Q: What does r²SCAN give for LiBO$_2$ in Pna2$_1$, No. 33 (gap: HSE06, wavelength: 589, thickness: 500)?
A: The theoretical Kane energy of the transition across the least direct gap is 0.00 eV.

Q: What does r²SCAN+rVV10 give for KAs$_4$O$_6$(N$_3$) in P6/mmm, No. 191 (gap: HSE06, wavelength: 589, thickness: 500)?
A: The theoretical Kane energy of the transition across the least direct gap is 0.00 eV.

Q: What does r²SCAN give for Sr$_2$WO$_4$F$_2$ in P-1, No. 2 (gap: HSE06, wavelength: 589, thickness: 500)?
A: The theoretical Kane energy of the transition across the least direct gap is 0.00 eV.

Q: What does r²SCAN+rVV10 give for chalcopyrite BeSiAs$_2$ in I-42d, No. 122 (gap: HSE06, wavelength: 589, thickness: 500)?
A: The theoretical Kane energy of the transition across the least direct gap is 0.00 eV.